{"compound": "AlIn₃P₂Sb₂", "space_group": "Cm", "method": "HSE06", "alloy formation enthalpy from the Cm parent compounds Al₂PSb and In₂PSb [meV atom⁻¹]": 7.856}